Simulation summary

AgMgIn₂Te₄ (Fmm2) by r2SCAN+rVV10 -> mean Bader atomic volume of silver 25.7 Å^3, mean Bader atomic volume of magnesium 7.9 Å^3, mean Bader atomic volume of indium 26.6 Å^3, mean Bader atomic volume of tellurium 46.5 Å^3
LaAsO₃ (P2₁/m) by DFT (r2SCAN) -> mean Bader atomic volume of lanthanum 18.1 Å^3, mean Bader atomic volume of arsenic 12.7 Å^3, mean Bader atomic volume of oxygen 13.4 Å^3
CaS₂O₆ (R3) by r2SCAN+rVV10 -> mean Bader atomic volume of calcium 12.8 Å^3, mean Bader atomic volume of sulfur 5.6 Å^3, mean Bader atomic volume of oxygen 18.4 Å^3
SrCuGe (P6̄m2) by DFT (r2SCAN) -> mean Bader atomic volume of strontium 19.9 Å^3, mean Bader atomic volume of copper 21.1 Å^3, mean Bader atomic volume of germanium 28.9 Å^3
Y2MgHfN (P4/mmm) by DFT (r2SCAN) -> mean Bader atomic volume of yttrium 19.0 Å^3, mean Bader atomic volume of magnesium 17.0 Å^3, mean Bader atomic volume of hafnium 36.4 Å^3, mean Bader atomic volume of nitrogen 15.0 Å^3
BiNiIO₆ (P3̄1c) by DFT (r2SCAN) -> mean Bader atomic volume of bismuth 17.8 Å^3, mean Bader atomic volume of nickel 8.7 Å^3, mean Bader atomic volume of iodine 8.6 Å^3, mean Bader atomic volume of oxygen 13.5 Å^3
CsPHSe₃ (C2/m) by r2SCAN+rVV10 -> mean Bader atomic volume of cesium 37.8 Å^3, mean Bader atomic volume of phosphorus 14.8 Å^3, mean Bader atomic volume of hydrogen 4.8 Å^3, mean Bader atomic volume of selenium 35.3 Å^3
TlAcF₄ (I4₁/amd) by DFT (r2SCAN) -> mean Bader atomic volume of thallium 28.7 Å^3, mean Bader atomic volume of actinium 21.9 Å^3, mean Bader atomic volume of fluorine 15.9 Å^3
Sr₂Co₂O₅ (P4/mmm) by r2SCAN+U -> mean Bader atomic volume of strontium 15.6 Å^3, mean Bader atomic volume of cobalt 9.4 Å^3, mean Bader atomic volume of oxygen 12.5 Å^3
YSc₄Ni₅ (P4/mmm) by DFT (r2SCAN) -> mean Bader atomic volume of yttrium 15.5 Å^3, mean Bader atomic volume of scandium 10.9 Å^3, mean Bader atomic volume of nickel 20.7 Å^3
La₃InAl₂ (P3̄m1) by DFT (r2SCAN) -> mean Bader atomic volume of lanthanum 25.8 Å^3, mean Bader atomic volume of indium 33.4 Å^3, mean Bader atomic volume of aluminum 31.2 Å^3
CaIn₂O₄ (Fd3̄m) by DFT (r2SCAN) -> mean Bader atomic volume of calcium 13.8 Å^3, mean Bader atomic volume of indium 12.0 Å^3, mean Bader atomic volume of oxygen 15.5 Å^3